Calculated properties

compound	symmetry	case	functional	remark	result
hexagonal Ga2TeS	P63mc	-	HSE06+D3	without LO-TO splitting	maximum zone-center phonon frequency (no LO-TO splitting) 317 1/cm
rhombohedral LiKO	R3m	-	MACE-MPA-0 (machine-learned potential)	-	volume per atom 15.6 Å^3/atom
triclinic PbC2N2S2	P-1	-	HSE06+BSE	-	E_b (lowest direct exciton) 0.758 eV; excitation energy of the lowest-lying bright excitonic state 3.286 eV; n_BSE(589 nm) 2.548
PdZn3	I4/mmm	-	HSE03+SOC	-	DOS near E_F (about ±0.2 eV) 0.203 states/eV per atom; mean magnitude of the group velocity on the Fermi surface 10.93 10⁵ m/s
orthorhombic Ba4Se3Te	Pmmm	-	r2SCAN	doubtful	electron band mass 0.41 m₀
orthorhombic CdZn2SSe2	Imm2	at the lattice parameters of MgZn2SSe2	PBE0	-	calculated band gap E_g 2.90 eV
monoclinic AgBi3O6	P2/m	-	HSE06	-	calculated smallest direct gap 1.689 eV
Zn5S2SeTe2	R3m	-	PET-OMat-S (machine-learned potential)	-	volume per atom 24.5 Å^3/atom